First-principles data

* reaction Ni(Me-amd)2(g) + 11 AlH(CH3)2(g) → NiAl3(s) + 2 Al(Me-amd)(CH3)2(g) + 6 Al(CH3)3(g) + 11/2 H2(g), Me-amd: N,N'-dimethylacetamidinate: ωB97M(2) with measured sublimation enthalpies and rev-vdW-DF2's formation energy of the solid (remark: the same calculation in ωB97M-V missed its lab check) enthalpy change of the reaction at 298 K -9.59 eV
* In-Ga-O in the amorphous phase (In:Ga at. ratio 1:1), Ga atom (bonded to 5 O; 3.54 Å from the defect) at an O vacancy (charge 0; the missing O was bonded to 3 Ga; nearest metals Ga at 1.5 Å, Ga at 1.6 Å, Ga at 2.4 Å, In at 3.4 Å and Ga at 3.4 Å): HSE06 on r2SCAN geometries (remark: such values missed their lab check; a learned potential made the glass) ⁷¹Ga NMR quadrupolar coupling parameter C_Q -28.7 MHz
* zinc-blende GaAs, W interstitial (W_i), charge +3, spin 3/2, about Td symmetry, nucleus: Ga with 4 As at 2.37 to 2.53 Å and 1 W at 2.69 Å, 2.69 Å from the atom with the most spin, mean of 4 alike: HSE06 hybrid DFT atomic spin population (Voronoi partitioning) 0.029 electrons, s contribution to the site's PAW-sphere spin magnetisation -0.009 electrons, local p-channel spin population (PAW-sphere projection) -0.013 electrons, atomic d spin population ρ_d (PAW sphere) 0.029 electrons
* (111) facet of In2O3 in the bixbyite structure, hydroxylated to 3.4 bridging OH per nm², Cl atom (bonded to In of the surface) of reacted HfCl4 (split into Cl3Hf (on In and O) and Cl (on In)), areal coverage of 0.56 per square nanometer: PBEsol ΔSCF on r2SCAN+rVV10 geometries (remark: its lab check passed, but had no case like this; other products may be lower) Cl 2p3/2 binding energy (referenced to the vacuum level of the adsorbate-free surface, calibrated to one measured line) 202.10 eV
* Ge dangling bond backed by two Si and one Ge near the interface of SiO2 on relaxed Si0.25Ge0.75(001), 1.4 Å into the Si0.25Ge0.75 from interface 1, total charge 0, reaction: Ge• + HF → Ge-F + H: r2SCAN meta-GGA (remark: one path at one site in one model; not checked against measurements) ΔE_rxn (separated reactants → separated products) 1.25 eV
* 2H-AlN, Zr–Ca complex (Zr_Al–Ca_Al), charge 0, atom: Zr with 5 N at 2.00 to 2.82 Å, part of the defect: r2SCAN ΔSCF (remark: such values missed their lab check, which had only other elements) Zr 3d binding energy minus that of zirconium substituting for aluminum in charge state +1 -0.74 eV, initial-state contribution to the Zr 3d core-level shift relative to substitutional Zr on the Al site in charge state +1 -0.72 eV, final-state contribution to the Zr 3d core-level shift relative to Zr on the Al site in charge state +1 -0.02 eV
* amorphous Al2O3 film on a β-Ga2O3(-201) substrate, Ga atom (bonded to 5 O at 1.90 to 2.04 Å; 2.2 Å from the defect's centre; 2.3 Å into the β-Ga2O3 from the interface) at an O vacancy (charge +2; 0.8 Å into the β-Ga2O3 from the interface) in a stack: HSE06 ΔSCF (remark: atoms' shifts narrowly missed their lab check; one small model of the interface; the glass has partly ordered; includes a wider rearrangement of the stack) ΔE_B(Ga 2p) relative to the same atom in the defect-free system 0.92 eV
* ScAl (space group Pm-3m, #221), suspended 1 nm diameter [111]-oriented nanowire, modeled as a periodic Al12Sc12 cell of 24 atoms: RPBE on rescaled r2SCAN geometries (remark: not checked against measurements; partly reconstructed from the ideal cut) formation energy per atom relative to the parent bulk crystal at 0 K 0.613 eV per atom, excess energy per unit nominal surface area at 0 K 1.25 J m-2
* amorphous Al2O3 surface with OH at an areal density of 7.2 nm⁻², N atom (in C12H31MoN4; bonded to C and Mo; one of 2 alike) of reacted Mo(NtBu)2(NMe2)2 (turned into C12H31MoN4 (with H from the slab, on O)), areal coverage of 0.45 per square nanometer: PBEsol ΔSCF on r2SCAN+rVV10 geometries (remark: not checked against measurements; one small patch, and a learned potential made the glass; the surface is metastable, as it has a lower form; other products may be lower) core-level N 1s binding-energy shift (relative to N bonded to C and Mo in gaseous Mo(NtBu)2(NMe2)2) 0.60 eV
* clean Ni(111) single-crystal surface, ordered monolayer of the thiol C11H25NS (R-SH → RS* + ½ H2, R = 11-aminoundecyl), molecules packed at 4.81 per nm², 1 to a cell: rev-vdW-DF2 (remark: not checked against measurements) reaction energy per molecule relative to the uncoated surface and gas-phase molecules (negative = favorable) -2.58 eV, reaction energy per unit area relative to the uncoated surface and gas-phase molecules (negative = favorable) -12.4 eV/nm², work function of the bare surface 5.36 eV
* 5-fold site on the ScF3(100) surface, ligand transfer F* + SiBr4 → Br* + SiFBr3, which hands Br to a top Sc atom (originally bonded to 5 F), cell area 1.62 nm²: r2SCAN+rVV10 new bromine–scandium bond length in the product 2.81 Å
* the gas-phase protolysis Ru(CH2CHCH2)2(cod) + N2H4 → Ru(CH2CHCH2)(NH2NH)(cod) + CH3CHCH2, cod: 1,5-cyclooctadiene: PW6B95-D3(BJ)//ωB97X-D3(BJ) (remark: the same calculation in ωB97M-V missed its lab check on transition metals' reaction enthalpies) enthalpy change from reactants to products at 298 K 16.4 kJ mol⁻¹